Calculated properties

Calculations on the gas-phase protolysis MoCl5 + CH3C(O)OH → Mo(CH3C(O)O)Cl4 + HCl with ωB97X-V yield a newly formed Mo–O bond distance in product 1 of 2.09 angstrom, a Mayer bond order between the newly bonded Mo and O atoms in the first product of 1.25 and a charge on Mo in the first product from Hirshfeld population analysis of 0.71 e.
Calculations on the transition state of the gas-phase protolysis MoO2(acac)2 + HI → MoO2(acac)I + Hacac (singlet path; Hacac: acetylacetone (enol), acac: acetylacetonate) with ωB97X-D3(BJ) yield a length of the Mo-O bond being cleaved of 1.96 angstrom, a MBO(Mo–O) for the breaking bond of 0.66, a length of the H-I bond being cleaved of 2.10 angstrom, a MBO(H–I) for the breaking bond of 0.42, a length of the developing molybdenum–iodine bond of 4.10 angstrom and a Mo–I Mayer bond order (forming bond) of 0.10.